{"compound": "Zr2Hf2S6TeSe", "space_group": "Cm, No. 8", "method": "TM", "electronic DOS in a window of about ±0.4 eV centered on the Fermi energy [states/eV per atom]": 0.169}
{"compound": "CaZnPtGe2", "space_group": "I-4m2", "system": "Sc substituting for Ca, 1 in 5", "method": "GGA-PBEsol", "electronic DOS in a window of about ±0.4 eV centered on the Fermi energy [states/eV per atom]": 0.302}